Calculated properties

triclinic PdAg₄Au₇ (P1̄) by r2SCAN => density 15.45 g cm⁻³, energy above the lowest-energy combination of other phases -1 meV per atom, cohesion energy 3.38 eV atom⁻¹, electronic DOS g(EF) 0.25 per eV per atom
orthorhombic Y₃Ni₂Cu₉ (Immm) by r2SCAN => K0 114 GPa
tetragonal TbFe₄Al₈ (I4/mmm), (111)-oriented surface by r2SCAN => surface energy γ 1.79 J m⁻²
monoclinic Li₂Cd₂O₃ (C2/m) by r2SCAN => mean atomic volume 11.8 Å³ per atom